Simulation summary

Formula	Case	Functional	Remark	Result
thermal ALD of TiAl on Al-terminated γ-TiAl(110) from Ti(N(CH3)2)3Cp, then Al(CH3)2Cl, then H2	doses: 10 Pa for 2 s then 100 Pa for 10 s then 100 Pa for 10 s, with 5 s purges	a mean-field microkinetic model on RPBE//rev-vdW-DF2 (worse than guessing on published processes)	this model missed its lab check; the model has no sink for the precursor's carbon, so any that stays limits growth; no growth of TiAl, with solid TiC favoured; that may be false, as this functional puts deposition too far uphill; not yet steady	net GPC (Al, 200 °C) 0.022 atoms/nm²; net GPC (Ti, 200 °C) 0.00 atoms/nm²
thermal ALD of Al3Ti on Al-terminated Al3Ti(110) from Ti(N(CH3)2)2Cl2, then Al(N(CH3)2)3, then H2	doses: 10 Pa for 2 s then 100 Pa for 10 s then 100 Pa for 10 s, with 5 s purges	a mean-field microkinetic model on RPBE//rev-vdW-DF2 (worse than guessing on published processes)	this model missed its lab check; growth from the precursor alone may be false; the model has no sink for the precursor's carbon, so any that stays limits growth; saturation is unsure, as dense layers rebuild the surface; the cycles deposit an excess of the co-reactant's metal	net GPC (Al, 400 °C) 1.7 atoms/nm²; net GPC (Ti, 400 °C) 0.00 atoms/nm²
thermal ALD of RhAl on Al/Rh-terminated RhAl(110) from Rh(C2H4)2Cp, then Al(CH3CH(CH2)CH3)3	doses: 10 Pa for 2 s then 100 Pa for 10 s, with 5 s purges	a mean-field microkinetic model on rev-vdW-DF2 (worse than guessing on published processes)	this model missed its lab check; the model has no sink for the precursor's carbon, so any that stays limits growth; by-products leave only because the model's crowding weakens their binding; the cycles deposit an excess of the co-reactant's metal, with solid C favoured; the co-reactant alone keeps depositing its own metal	net GPC (Al, 400 °C) 1600 atoms/nm²; net GPC (Rh, 400 °C) 0.027 atoms/nm²
thermal ALD of CuAl2 on Al-terminated θ-CuAl2(001) from [CuCl]3, then AlH(CH3)2	doses: 10 Pa for 2 s then 100 Pa for 10 s, with 5 s purges	a mean-field microkinetic model on rev-vdW-DF2 (worse than guessing on published processes)	this model missed its lab check; growth from the precursor alone may be false; saturation is unsure, as dense layers rebuild the surface; unlimited, CVD-like growth from an endless supply of gas, off the film's composition; the amount may depend on the film's assumed reach; the co-reactant alone keeps depositing its own metal	net GPC (Al, 100 °C) 980 atoms/nm²; net GPC (Cu, 100 °C) 81 atoms/nm²
thermal ALD, film: CoAl, starting surface: CoAl(110), mixed Al/Co termination, pulse sequence: Co(CO)3(NO), AlH(CH3)2	doses: 10 Pa for 2 s then 100 Pa for 10 s, with 5 s purges	a mean-field microkinetic model on r2SCAN+rVV10//rev-vdW-DF2 (worse than guessing on published processes)	this model missed its lab check; growth from the precursor alone may be false; the model has no sink for the precursor's carbon, so any that stays limits growth; saturation is unsure, as dense layers rebuild the surface; the slab's lower magnetic state isn't used; no growth of CoAl, with solid C favoured; that may be false, as this functional puts deposition too far uphill; the co-reactant alone keeps depositing its own metal; not yet steady	net GPC (Al, 200 °C) 0.27 atoms/nm²; net GPC (Co, 200 °C) 0.00 atoms/nm²
Al3Ta-on-Al3Ta(110) thermal ALD (Al-terminated starting surface, Ta(CH3O)5 pulse then Al(C2H5)3 pulse)	doses: 10 Pa for 2 s then 100 Pa for 10 s, with 5 s purges	a mean-field microkinetic model on r2SCAN+rVV10//rev-vdW-DF2 (worse than guessing on published processes)	this model missed its lab check; the model has no sink for the precursor's carbon, so any that stays limits growth; saturation is unsure, as dense layers rebuild the surface; no growth of Al3Ta, with solid Al2O3 favoured; that may be false, as this functional puts deposition too far uphill; the co-reactant alone keeps depositing its own metal; not yet steady	net GPC (Al, 400 °C) 0.0059 atoms/nm²; net GPC (Ta, 400 °C) 0.00 atoms/nm²
RuAl-on-RuAl(100) thermal ALD (Al-terminated starting surface, RuF5 pulse then AlH(CH3)2 pulse)	doses: 10 Pa for 2 s then 100 Pa for 10 s, with 5 s purges	a mean-field microkinetic model on RPBE//rev-vdW-DF2 (worse than guessing on published processes)	this model missed its lab check; saturation is unsure, as dense layers rebuild the surface; self-limited growth, off the film's composition	net GPC (Al, 200 °C) 0.26 atoms/nm²; net GPC (Ru, 200 °C) 2.9 atoms/nm²
thermal ALD of IrAl on Al/Ir-terminated IrAl(110) from Ir(EtCp)(cod), then Al(N(CH3)2)3, then H2	doses: 10 Pa for 2 s then 100 Pa for 10 s then 100 Pa for 10 s, with 5 s purges, cod: 1,5-cyclooctadiene	a mean-field microkinetic model on r2SCAN+rVV10//rev-vdW-DF2 (worse than guessing on published processes)	this model missed its lab check; the model has no sink for the precursor's carbon, so any that stays limits growth; the cycles deposit an excess of the co-reactant's metal, with solid Al4C3 favoured	net GPC (Al, 400 °C) 1.6 atoms/nm²; net GPC (Ir, 400 °C) 0.0077 atoms/nm²
Ni(acac)2/Al(CH3)2Cl/H2 thermal ALD process for NiAl on Al/Ni-terminated NiAl(110)	doses: 10 Pa for 2 s then 100 Pa for 10 s then 100 Pa for 10 s, with 5 s purges, acac: acetylacetonate	a mean-field microkinetic model on optB88-vdW//rev-vdW-DF2 (worse than guessing on published processes)	this model missed its lab check; the model has no sink for the precursor's carbon, so any that stays limits growth; saturation is unsure, as dense layers rebuild the surface; no growth of NiAl, with solid Al2O3 favoured; that may be false, as this functional puts deposition too far uphill; not yet steady	net GPC (Al, 100 °C) 0.00 atoms/nm²; net GPC (Ni, 100 °C) 0.0080 atoms/nm²
thermal ALD of Al3Sc on Al/Sc-terminated Al3Sc(111) from ScCp3, then Al(CH3)3, then H2	doses: 10 Pa for 2 s then 100 Pa for 10 s then 100 Pa for 10 s, with 5 s purges	a mean-field microkinetic model on optB88-vdW//rev-vdW-DF2 (worse than guessing on published processes)	this model missed its lab check; the precursor already loosens a ligand as it lands; the model has no sink for the precursor's carbon, so any that stays limits growth; saturation is unsure, as dense layers rebuild the surface; no growth of Al3Sc, with solid C favoured; that may be false, as this functional puts deposition too far uphill	net GPC (Al, 200 °C) 0.00 atoms/nm²; net GPC (Sc, 200 °C) 0.00 atoms/nm²; net GPC (Al, 300 °C) 0.049 atoms/nm²; net GPC (Sc, 300 °C) 0.017 atoms/nm²